DFT results

compound	symmetry	method	result
orthorhombic Ga$_{9}$Cu$_{2}$Ca$_{3}$	Immm	SevenNet-l3i5 (machine-learned potential)	shear modulus (Hill average) 17.95 GPa; Young's modulus (Hill average) 48.27 GPa; Poisson's ratio (Hill average) 0.344
orthorhombic ZnMg$_{3}$O$_{4}$	Cmmm	MACE-MPA-0 (machine-learned potential)	shear modulus (Hill average) 96.07 GPa; Young's modulus (Hill average) 238.6 GPa; Poisson's ratio (Hill average) 0.242; longitudinal speed of sound in a polycrystal 8.097 km/s; transverse speed of sound in a polycrystal 4.725 km/s; elastic Debye temperature 730.2 K